Computed values

In6PSb5 (space group Pmm2); GGA-PBEsol; calculated VBM–CBM gap 0.00 eV
V2MgP2O10 (space group C2/m, no. 12), +1% uniaxial strain along [010]; HSE; calculated VBM–CBM gap 3.67 eV